{"compound": "K3CuC4N4", "space_group": "R3c", "system": "neutral C vacancy (3-fold site), 48-atom cell", "method": "r2SCAN", "computed E_gap (HOMO-LUMO) [eV]": 1.915}
{"compound": "CuV2O6", "space_group": "P-1", "system": "(110) surface, 12.8 Å film", "method": "PBEsol", "surface energy per unit area [J/m2]": 0.73}
{"compound": "Cu2HgSiS3Se", "space_group": "Cm", "system": "(010) surface, 3.9 Å film", "method": "r2SCAN+D3(BJ)", "surface energy per unit area [J/m2]": 0.60}
{"compound": "intermetallic Pt2Al3", "space_group": "P-3m1, No. 164", "system": "substitutional Zr impurity at the Pt site, 1 in 18", "method": "rev-vdW-DF2", "electronic DOS in a window of about ±0.4 eV centered on the Fermi energy [states/eV per atom]": 0.262}
{"compound": "intermetallic HfZrIr4Zn2", "space_group": "P4/mmm, No. 123", "system": "substitutional Ti impurity at the Zr site, 1 in 4", "method": "r2SCAN", "energy of substitution [eV]": -0.16}
{"compound": "epsilon-Ti2N", "space_group": "P42/mnm", "system": "V substituting for Ti, 6.25% V", "method": "HSE06", "electronic DOS in a window of about ±0.4 eV centered on the Fermi energy [states/eV per atom]": 0.348}
{"compound": "titanium telluride (Ti5Te4)", "space_group": "I4/m, No. 87", "system": "substitutional Ce impurity at the Ti site (12-fold site), 1 in 15", "method": "HSE06", "electronic DOS in a window of about ±0.4 eV centered on the Fermi energy [states/eV per atom]": 0.522}
{"compound": "intermetallic Mg3Y3Au2Ga", "space_group": "P-62m, No. 189", "method": "r2SCAN", "average volume per atom [Å^3/atom]": 22.7}
{"compound": "magnesium titanium carbide (MgTi2C)", "space_group": "R3m, No. 160", "system": "(11-20) facet, 6.1 Å film", "method": "HSE06", "electronic DOS in a window of about ±0.2 eV centered on the Fermi energy [states/eV per atom]": 0.471}
{"compound": "Cs2F4O2Os", "space_group": "I4/mmm, No. 139", "method": "MS1", "computed widest gap in the density of states around E_F [eV]": 2.114, "computed E_gap (HOMO-LUMO) [eV]": 1.654}
{"compound": "intermetallic NbPt3Al2 (110) surface", "space_group": "P4/mmm, No. 123", "system": "8.0 Å film", "method": "HSE06", "computed bandgap [eV]": 0.00}
{"compound": "Ti3Te2", "space_group": "I4/mmm", "system": "sheet, 3 layers", "method": "r2SCAN+rVV10", "work function Φ [eV]": 4.20}
{"compound": "Cr4GeSe8", "space_group": "F-43m, No. 216", "system": "neutral vacant Se site (3-fold site), 26-atom cell", "method": "r2SCAN", "electronic DOS in a window of about ±0.4 eV centered on the Fermi energy [states/eV per atom]": 0.179, "spin polarization near the Fermi level [%]": 40.02, "net spin magnetisation per cell [μ_B]": 24.31, "maximum spin magnetic moment on a single atom [μ_B]": 3.247}
{"compound": "double perovskite MnNiO6Sc2 (010) surface", "system": "10.7 Å film", "method": "PBEsol", "remark": "not the ground state", "magnetic moment [μB/atom]": 0.50}
{"compound": "AlGeO3 (10-10) surface", "space_group": "P-31m, No. 162", "system": "8.4 Å film", "method": "PBEsol", "ionization potential (IP) [eV]": 6.67}
{"compound": "As2In4NSb", "space_group": "R3m, No. 160", "system": "neutral In antisite on the As site (site 1 of 2), 32-atom cell", "method": "LDA", "electronic DOS in a window of about ±0.4 eV centered on the Fermi energy [states/eV per atom]": 0.191}
{"compound": "WNi4", "space_group": "C2/m", "system": "Au substituting for Ni, 1 in 24", "method": "PBEsol", "energy of substitution [eV]": 0.75}
{"compound": "pyrochlore Mn2O7Sc2", "system": "substitutional Bi impurity at the Mn site, 1 in 8", "method": "PBEsol+DMFT", "largest local d moment surviving at long times in the paramagnet [μ_B]": 2.997, "maximum equal-time d-shell moment [μ_B]": 3.187}
{"compound": "Bi2Sb2Se3Te3", "system": "two-dimensional crystal", "method": "r2SCAN", "electron affinity [eV]": 4.88}
{"compound": "zirconium titanium nitride (ZrTi2N3)", "space_group": "P-3m1, No. 164", "system": "neutral vacant Ti site (site 3 of 3), 48-atom cell", "method": "r2SCAN", "electronic DOS in a window of about ±0.4 eV centered on the Fermi energy [states/eV per atom]": 0.351}
{"compound": "intermetallic IrPt", "space_group": "P4/nmm, No. 129", "method": "HISS+SOC", "computed bandgap [eV]": 0.00}
{"compound": "PtAu3", "space_group": "Pmmm", "system": "(110) surface, 7.0 Å film", "method": "r2SCAN", "mean nearest-neighbour distance [Å]": 2.810, "geometric slab thickness excluding atomic radii [Å]": 4.856, "min. internuclear distance [Å]": 2.737}
{"compound": "In2Ga2P3As", "space_group": "Amm2", "system": "Al substituting for In, 1 in 8", "method": "rVV10", "computed widest gap in the density of states around E_F [eV]": 0.584, "computed E_gap (HOMO-LUMO) [eV]": 0.584}
{"compound": "Pb5S3SeTe", "space_group": "Imm2, No. 44", "system": "neutral vacant S site (site 3 of 3), 30-atom cell, from the pure elements", "method": "PBEsol", "defect formation energy [eV]": 2.16}
{"compound": "AuCu", "space_group": "I41/amd", "system": "(110) surface, 12.0 Å film", "method": "r2SCAN+D3(BJ)-ATM", "electronic DOS in a window of about ±0.2 eV centered on the Fermi energy [states/eV per atom]": 0.268}
{"compound": "CaFH2Rb", "space_group": "P4/mmm, No. 123", "system": "substitutional Sb impurity at the Ca site, 1 in 6", "method": "r2SCAN", "unit-cell edge length a [Å]": 4.408, "unit-cell edge length c [Å]": 4.634, "⟨d_NN⟩ (dopant site, 6-fold coordination) [Å]": 2.459, "change in average atomic volume [%]": -0.300}
{"compound": "ordered Ba0.5Sr0.5Au2 (100) surface", "space_group": "Immm, No. 71", "system": "7.1 Å film", "method": "r2SCAN+SOC", "remark": "doubtful: it includes the strain energy of another functional's geometry", "surface energy per unit area [J/m2]": 0.79}
{"compound": "lithium magnesium bismuth arsenide (Li2Mg2BiAs)", "space_group": "P-4m2, No. 115", "method": "PET-OMAD-S (machine-learned potential)", "isotropic shear modulus μ (Hill approximation) [GPa]": 27.11, "aggregate Young's modulus Y (VRH) [GPa]": 65.64, "C11 [GPa]": 75.10, "C12 [GPa]": 15.93, "C13 [GPa]": 21.91, "C33 [GPa]": 70.68}
{"compound": "rhodium tin antimonide (Rh4Sn3Sb)", "space_group": "Pm, No. 6", "system": "neutral native Sn interstitial, 32-atom cell", "method": "HSE06", "remark": "doubtful: a label or description may not fit the structure that was computed", "electronic DOS in a window of about ±0.4 eV centered on the Fermi energy [states/eV per atom]": 0.299}
{"compound": "GeHf2SiV2", "space_group": "Cmcm, No. 63", "method": "SOGGA", "remark": "doubtful: it includes the strain energy of another functional's geometry", "E_mix (ref. HfVGe and HfVSi, both I4/mmm) [meV per atom]": 0.788}
{"compound": "Co4Ge3SiW2", "space_group": "Amm2, No. 38", "method": "PBEsol", "electronic DOS in a window of about ±0.4 eV centered on the Fermi energy [states/eV per atom]": 0.801, "maximum zone-centre phonon frequency ω_max of the modelled cell [cm⁻¹]": 500.2}
{"compound": "Ga4Sb2SnTe", "space_group": "I-42m, No. 121", "system": "substitutional Cl impurity at the Te site, 1 in 4", "method": "r2SCAN", "computed widest gap in the density of states around E_F [eV]": 0.290, "computed E_gap (HOMO-LUMO) [eV]": 0.000}